[PET-OMat-S (machine-learned potential)] trigonal AlAsIn3P3 in P3m1, uniaxial [0001] strain of -0.75%: energy relative to the unstrained structure = 0.484 meV per atom, uniaxial stress (+ tensile, − compressive) = -0.811 GPa
[MACE-MPA-0 (machine-learned potential)] tetragonal HfO3Pb in I4/m, +2% (001) biaxial strain: energy relative to the unstrained structure = 2.761 meV per atom, half-trace of the in-plane stress tensor (compression negative) = 1.170 GPa
[PET-OMat-S (machine-learned potential)] trigonal CNNbV in P3m1, -3% (0001) biaxial strain: energy relative to the unstrained structure = 33.83 meV per atom, half-trace of the in-plane stress tensor (compression negative) = -19.35 GPa
[DFT-PBEsol] orthorhombic ordered In0.75Ga0.25As in Pmm2, -1% (001) biaxial strain: energy relative to the unstrained structure = 1.575 meV per atom, half-trace of the in-plane stress tensor (compression negative) = -0.849 GPa
[PET-OMat-S+D3(BJ) (machine-learned potential)] orthorhombic MoSe4Te4W3 in Pmm2, +3% (010) biaxial strain: energy relative to the unstrained structure = 20.75 meV per atom, half-trace of the in-plane stress tensor (compression negative) = 4.811 GPa
[PET-OMat-S (machine-learned potential)] alpha-quartz SiO2 in P3121, +2% biaxial strain in the (11-20) plane: energy relative to the unstrained structure = 3.376 meV per atom, half-trace of the in-plane stress tensor (compression negative) = 2.039 GPa
[DFT-PBEsol] tetragonal Ge4PbSi2Sn in I-4, +1% (001) biaxial strain: energy relative to the unstrained structure = 1.342 meV per atom, half-trace of the in-plane stress tensor (compression negative) = 0.914 GPa
[PET-OMat-S (machine-learned potential)] rhombohedral FeGaO3 in R-3, ε = -4.5% along [1-100], all other strain components zero: energy relative to the unstrained structure = 23.58 meV per atom, uniaxial stress (+ tensile, − compressive) = -17.01 GPa
[PET-OMAD-S (machine-learned potential)] orthorhombic NbRu3TaTi in Amm2, -3.6% (010) biaxial strain: energy relative to the unstrained structure = 46.12 meV per atom, half-trace of the in-plane stress tensor (compression negative) = -14.91 GPa
[DFT-PBEsol] GeSe, sheet, +3% uniaxial strain along a shortest lattice vector: energy relative to the unstrained structure = 4.624 meV per atom, uniaxial stress (tension positive) = 1.244 N/m
[DFT-PBEsol] tetragonal BiBr2F2Na in P4mm, +2% (001) biaxial strain: energy relative to the unstrained structure = 3.180 meV per atom, half-trace of the in-plane stress tensor (compression negative) = 1.289 GPa
[DFT-PBEsol] monoclinic AlGaO3 in Cm, +1.5% (001) biaxial strain: energy relative to the unstrained structure = 4.648 meV per atom, half-trace of the in-plane stress tensor (compression negative) = 5.258 GPa
[DFT (r2SCAN)] cubic antiperovskite Ca3OPb, uniaxial [110] strain of +2%: energy relative to the unstrained structure = 3.042 meV per atom, uniaxial stress (+ tensile, − compressive) = 2.252 GPa
[DFT-PBEsol] rhombohedral ordered Mg0.6Zn0.4O in R-3m, uniaxial [0001] strain of -3%: energy relative to the unstrained structure = 7.577 meV per atom, uniaxial stress (+ tensile, − compressive) = -8.423 GPa
[Stillinger-Weber (force field)] MoS2Se6W3, 2D form, in-plane strain: -1.5%, biaxial: energy relative to the unstrained structure = 6.493 meV per atom, mean in-plane 2D stress (positive = tensile) = -2.348 N/m
[PET-OMat-S (machine-learned potential)] trigonal CMoW in P3m1, uniaxial [1-100] strain of -1.5%: energy relative to the unstrained structure = 3.530 meV per atom, uniaxial stress (+ tensile, − compressive) = -5.886 GPa
[DFT-PBEsol] rhombohedral ordered Cd0.25Zn0.75O in R3m, -1.5% (0001) biaxial strain: energy relative to the unstrained structure = 3.782 meV per atom, half-trace of the in-plane stress tensor (compression negative) = -2.994 GPa
[PET-OMat-S (machine-learned potential)] trigonal BeSe2Zn in P3m1, +4.5% [1-100]/[0001] shear strain: energy relative to the unstrained structure = 4.246 meV per atom, τ_shear = 1.472 GPa
[DFT-PBEsol] orthorhombic GeO6Si2 in C222, +2% (100) biaxial strain, out-of-plane dimension fixed: energy relative to the unstrained structure = 8.676 meV per atom, half-trace of the in-plane stress tensor (compression negative) = 4.821 GPa
[SevenNet-l3i5 (machine-learned potential)] Bi4AsO4Br in C2/m, -1% biaxial strain in the (001) plane: energy relative to the unstrained structure = 1.116 meV per atom, half-trace of the in-plane stress tensor (compression negative) = -0.894 GPa
[MACE-MPA-0 (machine-learned potential)] monoclinic Cd4HfO8Sn in P2/m, -1% (010) biaxial strain: energy relative to the unstrained structure = 2.156 meV per atom, half-trace of the in-plane stress tensor (compression negative) = -2.624 GPa
[DFT (r2SCAN)] zinc-blende BeS, uniaxial [001] strain of +0.75%: energy relative to the unstrained structure = 0.299 meV per atom, uniaxial stress (+ tensile, − compressive) = 0.961 GPa
[PET-OMat-S (machine-learned potential)] orthorhombic Al3As2GaN2 in Fmm2, +3% [001]/[010] shear strain: energy relative to the unstrained structure = 3.002 meV per atom, τ_shear = 1.931 GPa
[DFT-PBEsol] tetragonal Co3Cu in I4/mmm, -1.6% (110) biaxial strain (remark: doubtful): energy relative to the unstrained structure = 7.278 meV per atom
[DFT (LDA)] Ga4P3As in P-4m2, -2.4% biaxial strain in the (001) plane, other dimensions held: energy relative to the unstrained structure = 15.31 meV per atom, half-trace of the in-plane stress tensor (compression negative) = -5.214 GPa
[PET-OMat-S (machine-learned potential)] trigonal Nd2O2Se in P-3m1, +2% (0001) biaxial strain: energy relative to the unstrained structure = 8.471 meV per atom, half-trace of the in-plane stress tensor (compression negative) = 3.289 GPa
[SevenNet-0 (machine-learned potential)] monoclinic ordered Ga0.8Al0.2P in Cm, +2% (001) biaxial strain, out-of-plane dimension fixed: energy relative to the unstrained structure = 8.332 meV per atom, half-trace of the in-plane stress tensor (compression negative) = 3.112 GPa
[CHGNet 0.3.0 (machine-learned potential)] trigonal AlBaGeH in P3m1, ε = -2.25% along [0001], all other strain components zero: energy relative to the unstrained structure = 1.426 meV per atom, uniaxial stress (+ tensile, − compressive) = -0.933 GPa
[PET-OMat-S (machine-learned potential)] tetragonal Ba2O6TaTi in P4/mmm, -2% (100) biaxial strain: energy relative to the unstrained structure = 11.88 meV per atom, half-trace of the in-plane stress tensor (compression negative) = -7.232 GPa
[GFN1-xTB (tight binding)] monoclinic ordered Sn0.375Ge0.625 in Pm, +0.5% (001) biaxial strain: energy relative to the unstrained structure = 0.352 meV per atom, half-trace of the in-plane stress tensor (compression negative) = 0.411 GPa
[DFT (LDA)] CdTe, uniaxial [001] strain of +1%: energy relative to the unstrained structure = 0.036 meV per atom, uniaxial stress (+ tensile, − compressive) = 0.286 GPa
[DFT (LDA)] HfTi3O8 in Cmmm, +1% biaxial strain in the (001) plane, other dimensions held: energy relative to the unstrained structure = 3.333 meV per atom, half-trace of the in-plane stress tensor (compression negative) = 4.886 GPa